Simulation summary

| Compound | Theory | Remark | Result |
|---|---|---|---|
| *IrF$_6$ + *H → *IrF$_5$ + *HF on Ir(111) | rev-vdW-DF2 | the saddle is only one stage's, and another may be higher; DFT didn't follow the whole path | d(Ir–F) at the transition state for the bond being cleaved 2.13 Å; d$_{TS}$(F-H), forming bond 1.30 Å; magnitude of the imaginary vibrational wavenumber at the saddle point, slab kept rigid 833 cm-1; q$_{ads}$(TS), net Bader charge -1.05 e; zero-point energy correction to the forward activation energy -0.08 eV |
| IrF$_3$* → IrF$_2$* + F* on Al/Ir-terminated IrAl(110) | rev-vdW-DF2 | further bonds break past the saddle | d(Ir–F) at the transition state for the bond being cleaved 2.35 Å; magnitude of the imaginary vibrational wavenumber at the saddle point, slab kept rigid 143 cm-1; q$_{ads}$(TS), net Bader charge -1.69 e; zero-point energy correction to the forward activation energy -0.04 eV |